Simulation summary

gaseous Si(SiH3)Cl3⁻, doublet, anion of: trichloro(silyl)silane by ωB97X-D3(BJ) → largest Cl-Si-Si angle (at the central atom) 104 degrees